Be4BN (space group I41/amd) by r²SCAN => total magnetic moment per atom 0.00 μB/atom
Pt7Lu4As6 (space group Im-3m) by r²SCAN => total magnetic moment per atom 0.00 μB/atom
Sr2CrReO6 (strontium chromium rhenium oxide) (space group I4/m) by r2SCAN+rVV10 => total magnetic moment per atom 0.10 μB/atom [measured: saturation moment per atom = 0.086 μB (double perovskite, 4.2 K, at 5 T, 76.7% B-site order)]
CdLa2Te4 (space group I-42d) by r2SCAN+rVV10 => total magnetic moment per atom 0.00 μB/atom
IrO2F3 (space group C2/m) by r2SCAN+D4 => total magnetic moment per atom 0.00 μB/atom
ilmenite-type lithium metaarsenate (space group R-3) by r²SCAN => total magnetic moment per atom 0.00 μB/atom
Cu4TlSe3 (space group P4/mmm) by r²SCAN => total magnetic moment per atom 0.00 μB/atom
Mn3Ag4O8 (space group P4332) by r2SCAN+U (remark: the magnetic order is undecided) => total magnetic moment per atom 0.60 μB/atom
Ni2NaP2 (space group P4/mmm) by r2SCAN+rVV10 => total magnetic moment per atom 0.09 μB/atom
Co2Cs8S5Br3 (space group Cm) by r²SCAN (remark: the magnetic order is undecided) => total magnetic moment per atom 0.00 μB/atom
Hg2CdO2(SO4) (space group P-1) by GGA-PBE => total magnetic moment per atom 0.00 μB/atom
Sn5Au4Mg (space group C2/m) by r²SCAN => total magnetic moment per atom 0.00 μB/atom
BaCuSeF (space group P4/nmm) by r2SCAN+rVV10 => total magnetic moment per atom 0.00 μB/atom
BiCa3BO3 (space group P63/mmc) by GGA-PBE => total magnetic moment per atom 0.00 μB/atom
Li3VO4 (lithium orthovanadate) (space group I-42m) by r2SCAN+D3 => total magnetic moment per atom 0.00 μB/atom
Pt3NiSrB (space group P6/mmm) by r²SCAN => total magnetic moment per atom 0.00 μB/atom
Ba3CuCoVO8 (space group Cm) by r²SCAN => total magnetic moment per atom 0.00 μB/atom
Ir5V3 (space group Amm2) by GGA-PBE => total magnetic moment per atom 0.00 μB/atom
vacancy-ordered double perovskite cesium hafnium bromide by r2SCAN+rVV10 => total magnetic moment per atom 0.00 μB/atom
Sn3In3Au4 (space group P-6m2) by r²SCAN => total magnetic moment per atom 0.00 μB/atom
hexagonal diplatinum silicide by GGA-PBE => total magnetic moment per atom 0.00 μB/atom
BeBaAs2 (space group Imm2) by GGA-PBE => total magnetic moment per atom 0.00 μB/atom
Ti2S3 (titanium(III) sulfide) (space group Cmc21) by r²SCAN (remark: the magnetic order is undecided) => total magnetic moment per atom 0.00 μB/atom
CdPdTi4 (space group P4/mmm) by r²SCAN => total magnetic moment per atom 0.00 μB/atom